First-principles data

- amorphous phase of InGaZnO4 (270 K/ps quench), Zn atom (bonded to 4 O; 2.40 Å from the defect) at interstitial H (charge -1; as a hydroxyl; nearest metals Zn at 2.4 Å, Ga at 2.4 Å, Ga at 2.5 Å, In at 2.7 Å and Zn at 2.7 Å): HSE06 on r²SCAN geometries (remark: such values missed their lab check; a learned potential made the glass; the structure isn't a minimum in HSE06; it may ionize in a larger cell; metals trap two of the electrons, and in HSE06 such forms are almost never as stable as charge +1) ⁶⁷Zn quadrupolar coupling constant C_Q -15.4 MHz